Computed values

According to rev-vdW-DF2, CoCl2 on Al/Co-terminated CoAl(110) with 14.3 preadsorbed Al atoms/nm² (0.91 nm² surface supercell) (remark: an adsorbed state may be short-lived; it may split as it lands) has a shortest Co-Al distance (adsorbate Co, surface Al) of 2.29 angstrom, a shortest Cl-Al distance (adsorbate Cl, surface Al) of 2.23 angstrom and a max. Co-Cl bond length (adsorbate) of 2.38 angstrom.